First-principles data

RPBE on rescaled r2SCAN geometries run on ZrN (zirconium(III) nitride) (Fm-3m, no. 225), point defect Oᵢ, lowest-energy site, O coordinated by 4 Zr and 4 N, relative to gas-phase O₂ (remark: not checked against measurements) finished: solution energy (without zero-point energy) = -0.15 eV, solution energy (with zero-point energy from r2SCAN) = -0.07 eV
PBEsol on rescaled r2SCAN geometries run on TaSi₂ (tantalum disilicide) (P6₂22, no. 180), B bound to the Si vacancy, vacancy creation plus B insertion beside 7 Si and 5 Ta, B₂H₆ dissociating to supply B and give off H₂, removed Si at the pure element's chemical potential (remark: not checked against measurements) finished: solution energy (without zero-point energy) = 1.61 eV, solution energy (with zero-point energy from r2SCAN) = 1.23 eV
PBEsol on r2SCAN geometries run on NbAl₃ (niobium trialuminide) (I4/mmm, no. 139), point defect Mo_Al, most stable of the symmetry-inequivalent sites, chemical-potential limits from the pure elements or the onset of spontaneous vacancies, other compounds neglected (remark: not checked against measurements) finished: solution energy (Nb-rich, Mo from bulk Mo) = 1.49 eV, solution energy (Al-rich, Mo from bulk Mo) = 2.05 eV
optB86b-vdW on r2SCAN geometries run on V₂N (divanadium nitride) (P-31m, no. 162), point defect Siᵢ (remark: not checked against measurements) finished: solution energy (against bulk Si) = 3.96 eV
PBEsol on r2SCAN geometries run on MoSi₂ (moly disilicide) (I4/mmm, no. 139), point defect Pd_Mo, chemical-potential range limited by precipitation of the pure elements or by vacancies forming spontaneously, without other compounds as competing phases (remark: not checked against measurements; may not be converged with the cell's size) finished: solution energy (Mo-rich, Pd from bulk Pd) = 2.05 eV, solution energy (Si-rich, Pd from bulk Pd) = 0.24 eV
optB86b-vdW on r2SCAN geometries run on Pd₂Si (dipalladium silicide) (P-62m, no. 189), point defect Alᵢ (remark: not checked against measurements) finished: solution energy (against bulk Al) = -0.63 eV
r2SCAN run on an extra Ge atom in porous organosilicate glass (SiCOH) with two methyl groups to three Si, charge 0, mean over cells' lowest sites (remark: not checked against measurements; the glass is a bond-switching model) finished: solution energy (against bulk Ge) = 1.78 eV, solution energy (against a free Ge atom) = -2.10 eV
RPBE on r2SCAN geometries run on titanium diboride (P6/mmm), substitutional K impurity at the Ti site, chemical-potential range limited by precipitation of the pure elements or by vacancies forming spontaneously, without other compounds as competing phases (remark: not checked against measurements; may not be converged with the cell's size) finished: solution energy (Ti-rich, K from bulk K) = 9.47 eV, solution energy (B-rich, K from bulk K) = 6.37 eV
PBEsol on r2SCAN geometries run on Ta₅N₆ (P6₃/mcm, no. 193), point defect Mnᵢ (remark: not checked against measurements; a structure wasn't relaxed in its final electronic state; the lone guest isn't fully relaxed) finished: solution energy (against bulk Mn) = 2.09 eV
optB86b-vdW on r2SCAN geometries run on W (wolfram) (Pm-3n, no. 223), point defect Nb_W, energetically preferred site among the inequivalent ones (remark: not checked against measurements) finished: solution energy (against bulk Nb) = -0.12 eV
r2SCAN run on amorphous Ni₅₀Zr₅₀ with one added P atom, geometry-optimized from the largest cavities, site average (remark: not checked against measurements; a learned potential made the glass) finished: solution energy (against bulk P) = -2.44 eV, solution energy at the easiest hop's saddle (against bulk P) = -1.54 eV
r2SCAN+rVV10 on r2SCAN geometries run on amorphous Ta₃N₅ with one added Zn atom, net charge +2, Fermi energy at midgap, cell average over ground-state sites (remark: not checked against measurements; a learned potential made the glass) finished: solution energy (against bulk Zn) = -1.76 eV, solution energy (against a free Zn atom) = -3.45 eV
RPBE on r2SCAN geometries run on Nb (columbium) (Im-3m, no. 229), point defect Rhᵢ (remark: not checked against measurements) finished: solution energy (against bulk Rh) = 2.00 eV
RPBE on r2SCAN geometries run on TiC (Fm-3m), Sn on C's site (remark: not checked against measurements) finished: solution energy (against bulk Sn and diamond) = 6.45 eV
optB86b-vdW on r2SCAN geometries run on Ti (P63/mmc), interstitial Cr (remark: not checked against measurements) finished: solution energy (against bulk Cr) = 1.89 eV
RPBE on r2SCAN geometries run on VN (P-6m2), Os on N's site (remark: not checked against measurements) finished: solution energy (against bulk Os and N2) = 9.89 eV
RPBE on rescaled r2SCAN geometries run on RuAl (ruthenium monoaluminide) (Pm-3m, no. 221), point defect Brᵢ, lowest-energy site, Br coordinated by 2 Al and 4 Ru, host Al pushed off lattice sites, Br from HBr with H₂ released (remark: not checked against measurements; the small cell strains the interstitial, raising its energy) finished: solution energy (without zero-point energy) = 7.45 eV, solution energy (with zero-point energy from r2SCAN) = 7.47 eV
optB86b-vdW on r2SCAN geometries run on ScAl (Pm-3m, no. 221), point defect Co_Al, chemical-potential range limited by precipitation of the pure elements or by vacancies forming spontaneously, without other compounds as competing phases (remark: not checked against measurements) finished: solution energy (Sc-rich, Co from bulk Co) = -0.66 eV, solution energy (Al-rich, Co from bulk Co) = 0.30 eV
r2SCAN run on an extra Zr atom in amorphous Ru37Ta37N26, relaxed from the largest voids, mean over sites (remark: not checked against measurements; a learned potential made the glass) finished: solution energy (against bulk Zr) = -0.67 eV
r2SCAN run on TaB₂ (tantalum diboride) (P6/mmm, no. 191), point defect Ga_Ta (remark: not checked against measurements; the ideal crystal is unstable in this method) finished: solution energy (against bulk Ga and bulk Ta) = 4.20 eV
PBEsol on rescaled r2SCAN geometries run on ZrSi2 (Cmcm), He trapped at a vacancy of Zr, He next to 10 Si, including the vacancy's formation, He taken from He gas, removed Zr referred to the pure element (remark: not checked against measurements) finished: solution energy (without zero-point energy) = 4.45 eV, solution energy (with zero-point energy from r2SCAN) = 4.53 eV
r2SCAN run on Ta (elemental tantalum) (P4₂/mnm, no. 136), bound vacancy–boron pair, most stable inequivalent Ta site, 10 Ta neighbours around B, including the vacancy formation energy, α-rhombohedral B as the B reference (remark: not checked against measurements) finished: solution energy (without zero-point energy) = 0.98 eV
r2SCAN run on NbC (niobium(IV) carbide) (Fm-3m, no. 225), point defect Cdᵢ (remark: not checked against measurements; it pushes an atom of C off its site) finished: solution energy (against bulk Cd) = 10.24 eV
r2SCAN on r2SCAN+rVV10 geometries run on amorphous GeSe, one H2 molecule, at one cell's lowest site, centred 2.36 Å from the nearest atom of the undisturbed glass, closest contact H to Se 2.84 Å (remark: not checked against measurements; a learned potential made the glass; bonds of the glass change) finished: solution energy (from the free gas, negative if bound) = 0.25 eV
PBEsol on rescaled r2SCAN geometries run on Ta₂AlC (P6₃/mmc, no. 194), N bound to the C vacancy, N adjacent to 6 Ta, relative to the defect-free crystal and gas-phase N₂, pure C as reservoir for the removed C (remark: not checked against measurements) finished: solution energy (without zero-point energy) = -0.64 eV, solution energy (with zero-point energy from r2SCAN) = -0.62 eV
r2SCAN+rVV10 on rescaled r2SCAN geometries run on RuTi (Pm-3m, no. 221), C bound to the Ru vacancy, 1 Ru and 4 Ti around C, counting Ru vacancy formation relative to pure Ru, C chemical potential set by diamond (remark: not checked against measurements) finished: solution energy (without zero-point energy) = 3.46 eV
r2SCAN+rVV10 on r2SCAN geometries run on an extra Hf atom in amorphous InGaZnO4, charge +4, Fermi level at mid-gap, mean over cells' lowest sites (remark: not checked against measurements; a learned potential made the glass) finished: solution energy (against bulk Hf) = -8.80 eV, solution energy (against a free Hf atom) = -15.49 eV
DD-PBE0 on r2SCAN geometries run on added silver atom in sp²-hybridized amorphous BN, net charge -1, Fermi energy at midgap, cell average over ground-state sites (remark: not checked against measurements; the glass is a bond-switching model; the guest binds to a flaw of the glass in some cells; the glass settled further in some cells) finished: solution energy (against a free Ag atom) = -0.18 eV
r2SCAN+rVV10 on r2SCAN geometries run on amorphous As₂Se₃ with one added Rh atom, net charge +1, Fermi energy at midgap, cell average over ground-state sites (remark: not checked against measurements; a learned potential made the glass; the guest binds to a flaw of the glass in some cells) finished: solution energy (against bulk Rh) = -0.43 eV, solution energy (against a free Rh atom) = -6.21 eV
r2SCAN+rVV10 run on amorphous MgAl2O4, one N2 molecule, at one cell's lowest site, centred 1.59 Å from the nearest atom of the undisturbed glass, closest contact N to Mg 2.27 Å (remark: not checked against measurements; a learned potential made the glass; bonds of the glass change) finished: solution energy (from the free gas, negative if bound) = 0.91 eV, zero-point correction to the solution energy = 0.07 eV
r2SCAN run on Mo₃Al (Pm-3n, no. 223), point defect Au_Al (remark: not checked against measurements) finished: solution energy (against bulk Au and bulk Al) = 1.74 eV
HSE06 on r2SCAN geometries run on amorphous As₂Se₃ with one added Mo atom, defect charge 0, energetically preferred site of each cell, arithmetic mean over cells (remark: not checked against measurements; a learned potential made the glass; the guest binds to a flaw of the glass in some cells; the glass settled further in some cells) finished: solution energy (against a free Mo atom) = -5.37 eV